DFT results

A Zn atom (bonded to 4 O; 2.45 Å from the defect) at interstitial H (charge +1; as a hydroxyl; nearest metals Zn at 2.4 Å, Zn at 2.5 Å, Zn at 2.6 Å, Zn at 2.8 Å and Zn at 2.8 Å) in amorphous Ga-Zn oxide (Ga:Zn = 1:5) was studied in HSE06 on r2SCAN geometries (remark: such values missed their lab check; a learned potential made the glass), where its ⁶⁷Zn C_Q equals 17.6 MHz.